First-principles data

Formula & Space group & Case & Functional & Remark & Result \\
\hline
Ba2Ca2Sb2Se & I4/mmm & - & WC & - & hole effective mass (harmonic mean over directions) 0.390 mₑ \\
ordered Mg$_{0.6}$Zn$_{0.4}$S$_{0.4}$Te$_{0.6}$ & Imm2, #44 & - & PBEsol & doubtful & hole effective mass (harmonic mean over directions) 0.404 mₑ \\
C$_{2}$H$_{2}$BClF$_{3}$N & P$\bar{1}$, #2 & - & rev-vdW-DF2 & doubtful & hole effective mass (harmonic mean over directions) 4.598 mₑ \\
Na$_{2}$AlBSe$_{4}$ & I$\bar{4}$, #82 & - & r2SCAN & - & hole effective mass (harmonic mean over directions) 0.533 mₑ \\
AsSeF & P2$_{1}$, #4 & - & rVV10 & - & hole effective mass (harmonic mean over directions) 0.778 mₑ; isotropic shear modulus μ (Hill approximation) 13.06 GPa; Young's modulus E in the Hill approximation 32.36 GPa; Hill-averaged Poisson ratio 0.239 \\
Cs$_{2}$AuBi & Cmcm, #63 & - & MS2 & - & hole effective mass (harmonic mean over directions) 1.343 mₑ \\
Sb$_{2}$SeO$_{6}$ & Ccce, #68 & - & TASK & - & hole effective mass (harmonic mean over directions) 1.347 mₑ; median photon energy hν for optical transitions 7.240 eV \\
Ge2S3Se & - & sheet & r2SCAN & - & hole effective mass (harmonic mean over directions) 0.272 mₑ \\